Simulation summary

formula	symmetry	system	method	result
titanium niobium gallium carbide TiNbGaC	No. 166	-	r2SCAN	volumetric mass density 6.55 g/cm³; cohesive energy of the solid 6.07 eV/atom; electronic density of states at the Fermi level N(EF) 0.271 per eV per atom
Fe11Co3Zn2	Pm-3m	-	r2SCAN	volumetric mass density 8.13 g/cm³; cohesive energy of the solid 4.35 eV/atom; electronic density of states at the Fermi level N(EF) 0.184 per eV per atom
Cs-Mg-Zn-Bi compound Cs3Mg2ZnBi3	No. 59	-	r²SCAN+rVV10	volumetric mass density 5.77 g/cm³; E_hull (compound itself excluded from the hull) 16 meV per atom; cohesive energy of the solid 2.24 eV/atom
bismuth uranate	No. 164	-	r²SCAN+rVV10	volumetric mass density 10.10 g/cm³; E_hull (compound itself excluded from the hull) 41 meV per atom; cohesive energy of the solid 5.36 eV/atom
barium hafnium rhenium oxide Ba2HfReO6	No. 225	ISPIN = 1	r2SCAN	volumetric mass density 8.90 g/cm³; cohesive energy of the solid 6.40 eV/atom; electronic density of states at the Fermi level N(EF) 0.661 per eV per atom
silver thioarsenate	No. 121	-	r²SCAN+rVV10	volumetric mass density 4.89 g/cm³; cohesive energy of the solid 3.23 eV/atom
Hg3BeTe2Cl4	P3m1	-	r²SCAN+rVV10	volumetric mass density 5.56 g/cm³; E_hull (compound itself excluded from the hull) 27 meV per atom; cohesive energy of the solid 2.51 eV/atom
NbMoO3Cl5	Cm	-	r²SCAN+rVV10	volumetric mass density 2.98 g/cm³; cohesive energy of the solid 4.56 eV/atom